First-principles data

According to PET-OMat-S (machine-learned potential), hexagonal WMg2B6 in P6/mmm, no. 191 has a minimum optical phonon frequency ω_min at the Γ point (imaginary modes negative) of 100.6 1/cm.
According to MACE-MPA-0 (machine-learned potential), rhombohedral LiBTe2 in R3m, no. 160 has a minimum optical phonon frequency ω_min at the Γ point (imaginary modes negative) of 45.47 1/cm.
At the DFT-PBEsol level, a free-standing 2D crystal of PtPdSe2S2 (uniaxial strain εxx = +2.25%, x ∥ shortest lattice vector) shows a minimum optical phonon frequency ω_min at the Γ point (imaginary modes negative) of 93.13 1/cm.
According to DFT-PBEsol, cubic NiPtSi in F-43m, no. 216 has a minimum optical phonon frequency ω_min at the Γ point (imaginary modes negative) of 190.3 1/cm.
According to PET-OMAD-S (machine-learned potential), orthorhombic AlGa3N2Sb2 in Pmm2, no. 25 has a minimum optical phonon frequency ω_min at the Γ point (imaginary modes negative) of 40.23 1/cm.
At the DFT (LDA) level, a free-standing 2D crystal of GaSe shows a minimum optical phonon frequency ω_min at the Γ point (imaginary modes negative) of 54.43 1/cm.
At the PET-OMAD-S (machine-learned potential) level, tetragonal AuPS4 in I-4, no. 82 (remark: doubtful: it relaxed to a cell whose proportions differ from the given one's by over 8%) shows a minimum optical phonon frequency ω_min at the Γ point (imaginary modes negative) of 83.10 1/cm.
At the SevenNet-0 (machine-learned potential) level, MgAg in R-3m shows a minimum optical phonon frequency ω_min at the Γ point (imaginary modes negative) of 124.0 1/cm.
At the PET-OMAD-S+D3(BJ) (machine-learned potential) level, 1T-SnS2 shows a minimum optical phonon frequency ω_min at the Γ point (imaginary modes negative) of 211.1 1/cm.
At the SevenNet-l3i5+D3(BJ) (machine-learned potential) level, orthorhombic CuSbF2Cl2 in Pmn21, no. 31 shows a minimum optical phonon frequency ω_min at the Γ point (imaginary modes negative) of -60.61 1/cm.
According to PET-OMat-S (machine-learned potential), rhombohedral NiMoV2Si2 in R3m, no. 160 has a minimum optical phonon frequency ω_min at the Γ point (imaginary modes negative) of 117.0 1/cm.
According to DFT-PBE, rock-salt LaSb (+1% (001) biaxial strain) has a minimum optical phonon frequency ω_min at the Γ point (imaginary modes negative) of 108.9 1/cm.